Computed values

| crystal | system | functional | remark | free-energy change for forming the third intermediate (cleaved bond, new group at the reaction centre) from the separated reactants at 25 °C [kJ mol⁻¹] | G_rel of the 4th TS (H transfer, 25 °C, zero at separated reactants) [kJ mol⁻¹] | G_rel of the product complex (25 °C, reference: infinitely separated reactants) [kJ mol⁻¹] |
|---|---|---|---|---|---|---|
| the aqueous cleavage of the Si-H bond of SiH2(NH2)-H (a cluster model of hydrogen-rich nitride or polysilazane) by HF2⁻ | 3 further explicit waters, etchant at 1 mol/L, associative path | LC-ωPBE-D3(BJ)/SMD//B3LYP-D4 | this method missed its lab check | 27.4 | 42.1 | -75.0 |